Formula & Symmetry & Theory & Remark & Formation energy per atom [eV per atom] \\
\hline
orthorhombic HfTaW & #74 & LDA & - & -0.1 \\
orthorhombic Al$_{4}$YZn & #71 & r²SCAN+rVV10 & doubtful: it includes the strain energy of another functional's geometry & -0.2 \\
triclinic Hf$_{3}$SSe$_{2}$Te$_{3}$ & #1 & r²SCAN+D3(BJ)+SOC & doubtful: it includes the strain energy of another functional's geometry & -1.3 \\
CdZn3Se3Te & P3m1 & r2SCAN & - & -0.7 \\
rhombohedral Bi$_{2}$O$_{4}$Sr$_{3}$Te$_{2}$ & #166 & HSE06+D3(BJ) & - & -1.7 \\
cubic NbSi & #198 & r²SCAN+rVV10 & doubtful: it includes the strain energy of another functional's geometry & -0.5 \\
monoclinic In$_{3}$P$_{2}$Sb & #8 & r2SCAN & - & -0.3 \\
orthorhombic Al$_{3}$AsInP$_{3}$ & #25 & HSE06 & doubtful: it includes the strain energy of another functional's geometry & -0.6 \\